| Compound | Symmetry | System | Method | Remark | Result |
|---|---|---|---|---|---|
| TiSn3O8 | C222 | - | rigid-ion Morse (force field) | - | volume 12.8 Å³/atom |
| Sn3PtTe8 | P-3m1 | (10-10) surface, 3.7 Å film | DFT (r2SCAN) | doubtful: it includes the strain energy of another functional's geometry | surface energy 0.26 J/m2 |